1. the aqueous cleavage of the Si-O bond of SiF3-OH by water (helped by H3PO4), 3 further explicit waters, etchant at 1 mol/L, associative path: LC-ωPBE-D3(BJ)/SMD//B3LYP-D4 (remark: this method missed its lab check) ΔG‡ of TS4 (Si–O bond scission) measured from the separated reactants at 25 °C 29.2 kJ/mol, product-complex free energy at 25 °C, referenced to the free reactants 8.8 kJ/mol
2. B-O bond-breaking reaction of water with the borosilicate glass model B(OH)F-OSi(OH)$_{3}$ in aqueous solution (aided by H$_{3}$PO$_{4}$), plus 3 explicit H2O, etchant conc. 1 M, proceeding associatively: ωB97M-V/SMD//B3LYP-D4 (remark: this method missed its lab check; no saddle was found, so a constrained structure stands in for it) ΔG‡ of TS4 (B–O bond scission) measured from the separated reactants at 25 °C 37.3 kJ/mol
3. Si–N bond-breaking reaction between H$_{2}$F$_{3}$⁻ and a cluster mimicking silicon nitride (Si(NH$_{2}$)F$_{2}$-N(SiH$_{3}$)$_{2}$) under aqueous conditions, plus 3 explicit H2O, etchant conc. 1 M, proceeding associatively: LC-ωPBE-D3(BJ)/SMD//B3LYP-D4 (remark: this method missed its lab check) Gibbs energy ΔG of the 2-fold H-transfer transition state TS4 referenced to the separate reactants at 25 °C -49.9 kJ/mol, free energy of the adduct INT4 relative to the isolated reactants at 25 °C -89.2 kJ/mol, free energy of TS5 (Si-N bond breaking) at 25 °C with respect to the separated reactants -53.0 kJ/mol, product-complex free energy at 25 °C, referenced to the free reactants -126.5 kJ/mol
4. the aqueous cleavage of the Si-N bond of SiF3-NHSiF3 (a cluster model of silicon nitride) by HF, 3 further explicit waters, etchant at 1 mol/L, associative path: ωB97M-V/SMD//B3LYP-D4 (remark: this method missed its lab check) ΔG(TS4) vs. separated reactants (Si-N breaks, H transfer, 25 °C) -20.1 kJ/mol, product-complex free energy at 25 °C, referenced to the free reactants -38.0 kJ/mol
5. Si(NH$_{2}$)$_{3}$–NHBH$_{2}$ + H2O (aqueous Si–N cleavage assisted by H$_{3}$PO$_{4}$, SiBN cluster model), plus 3 explicit H2O, etchant conc. 1 M, proceeding associatively: r2SCAN-D4/SMD//B3LYP-D4 (remark: this method missed its lab check) free energy of the fourth TS referenced to the isolated reactants, Si-O forming, H transferred, T = 25 °C -24.8 kJ/mol, free energy of the adduct INT4 relative to the isolated reactants at 25 °C -95.8 kJ/mol, G$_{rel}$ (TS5, H transfer, 25 °C, zero at separated reactants) -31.3 kJ/mol, Gibbs free energy at 25 °C of adduct intermediate Int5 referenced to the infinitely separated reactants -30.4 kJ/mol, relative free energy of TS6 (Si-N scission, 25 °C, isolated reactants = 0) -18.7 kJ/mol, product-complex free energy at 25 °C, referenced to the free reactants -133.4 kJ/mol
6. F⁻ attack on a Ge(OH)-OGeOH cluster representing GeO with Ge–O bond rupture in aqueous medium, plus 3 explicit H2O, etchant conc. 1 M, proceeding associatively: LC-ωPBE-D3(BJ)/SMD//B3LYP-D4 (remark: this method missed its lab check) Gibbs energy of the fourth transition state relative to the separated reactants (Ge-F forms and Ge-O breaks, 25 °C) 43.9 kJ/mol, product-complex free energy at 25 °C, referenced to the free reactants -20.9 kJ/mol
7. Ti(OH)$_{3}$-NHTi(OH)$_{3}$ + HO$_{2}$⁻ in water, Ti-N cleavage with the O-O bond of HO$_{2}$⁻ preserved (cluster model of the oxidized surface of a nitride of Ti), 3 added explicit waters, c(etchant) = 1 mol/L, via initial addition of the new group to the metal: PBE0-D3(BJ)/SMD//B3LYP-D4 (remark: this method missed its lab check; includes the metal's uptake of water; the metal may hold too few waters; forms with a further bridge, which can be much lower, were left out) ΔG‡ of TS4 (Ti–N bond scission) measured from the separated reactants at 25 °C -76.6 kJ/mol, product-complex free energy at 25 °C, referenced to the free reactants -156.6 kJ/mol
8. aqueous cleavage, by acid hydrolysis with H$_{3}$O⁺, of the Ge-O bond of GeF$_{3}$-OSi(OH)$_{3}$ in a cluster model of germanium silicate, plus 3 explicit H2O, etchant conc. 1 M, proceeding associatively: PBE0-D3(BJ)/SMD//B3LYP-D4 (remark: this method missed its lab check) fourth-TS Gibbs energy measured from the separated reactants, Ge-O breaks and 2 H transfers, 25 °C 26.9 kJ/mol, product-complex free energy at 25 °C, referenced to the free reactants 1.2 kJ/mol
9. reaction SiF$_{3}$-OSn(OH)$_{3}$ + OH⁻ (aqueous Si–O cleavage, Sn silicate cluster model), plus 3 explicit H2O, etchant conc. 1 M, proceeding associatively: ωB97M-V/SMD//B3LYP-D4 (remark: this method missed its lab check; in ωB97M-V/SMD it lies below a neighboring minimum, so is no barrier from that side; includes the metal's uptake of water; the metal may hold too few waters; forms with a further bridge, which can be much lower, were left out) fourth transition-state free energy with respect to infinitely separated reactants (hydrogen transfer, 25 °C) -110.0 kJ/mol
10. Si–O scission in SiO$_{2}$ by F⁻(aq) with NH$_{4}$⁺(aq) (cluster model: Si(OH)F$_{2}$-OSi(OH)$_{3}$), associative reaction path, 1 M etchant as a preformed complex, 3 added explicit waters: ωB97M-V/C-PCM//B3LYP-D4 (remark: this method missed its lab check; in ωB97M-V/SMD it lies below a neighboring minimum, so is no barrier from that side) ΔG‡ of TS4 (Si–O bond scission) measured from the separated reactants at 25 °C 28.1 kJ/mol
11. acetic acid-assisted hydrolysis of the Si-N bond of Si(NHSiH$_{3}$)$_{2}$F-NHSiH$_{3}$ (a cluster model of silicon nitride) in aqueous solution, plus 3 explicit H2O, etchant conc. 1 M, proceeding associatively: ωB97M-V/SMD//B3LYP-D4 (remark: this method missed its lab check) ΔG‡ of TS4 (Si–N bond scission) measured from the separated reactants at 25 °C 13.8 kJ/mol, product-complex free energy at 25 °C, referenced to the free reactants -3.7 kJ/mol
12. the aqueous cleavage of the B-O bond of B(OH)2-OSi(OH)3 (a cluster model of borosilicate glass) by HF, 1 further explicit water, etchant at 1 mol/L, associative path: LC-ωPBE-D3(BJ)/SMD//B3LYP-D4 (remark: this method missed its lab check; in ωB97M-V/SMD it lies below a neighboring minimum, so is no barrier from that side) ΔG‡ of TS4 (B–O bond scission) measured from the separated reactants at 25 °C 43.6 kJ/mol
13. aqueous-phase scission of the silicon–nitrogen bond in SiF$_{3}$-N(CH$_{3}$)$_{2}$ (a molecular model for SiCN) by HF, plus 3 explicit H2O, etchant conc. 1 M, proceeding associatively: LC-ωPBE-D3(BJ)/SMD//B3LYP-D4 (remark: this method missed its lab check; no saddle was found, so a constrained structure stands in for it) ΔG‡ of TS4 (Si–N bond scission) measured from the separated reactants at 25 °C -16.4 kJ/mol
14. F⁻ attack on a Si(OH)F$_{2}$-OSiH$_{3}$ cluster representing SiO$_{2}$ with Si–O bond rupture in aqueous medium, plus 4 explicit H2O, etchant conc. 1 M, proceeding associatively: r2SCAN-D4/SMD//B3LYP-D4 (remark: this method missed its lab check; in ωB97M-V/SMD it lies below a neighboring minimum, so is no barrier from that side) fourth transition-state free energy with respect to infinitely separated reactants (hydrogen transfer, 25 °C) 26.8 kJ/mol
15. Si-O bond breaking by H$_{3}$PO$_{4}$ (aqueous, SiO_xN_y cluster model SiF$_{3}$-OSi(NH$_{2}$)$_{3}$), plus 3 explicit H2O, etchant conc. 1 M, proceeding associatively: ωB97M-V/SMD//B3LYP-D4 (remark: this method missed its lab check) fourth transition-state free energy with respect to infinitely separated reactants (hydrogen transfer, 25 °C) -10.4 kJ/mol, free energy of the adduct INT4 relative to the isolated reactants at 25 °C -16.0 kJ/mol, free energy of TS5 (Si-O bond breaking) at 25 °C with respect to the separated reactants -9.2 kJ/mol, product-complex free energy at 25 °C, referenced to the free reactants -22.7 kJ/mol
16. reaction in which H$_{2}$O$_{2}$ keeps its own O–O bond while splitting the In–O bond of In(OH)$_{2}$(H$_{2}$O)–OSi(OH)$_{3}$ (a cluster model of indium silicate) in water, 3 added explicit waters, c(etchant) = 1 mol/L, via initial addition of the new group to the metal: r2SCAN-D4/SMD//B3LYP-D4 (remark: this method missed its lab check; a structure keeps a stray imaginary mode; includes the metal's uptake of water; the metal may hold too few waters; forms with a further bridge, which can be much lower, were left out) ΔG‡ of TS4 (In–O bond scission) measured from the separated reactants at 25 °C -10.4 kJ/mol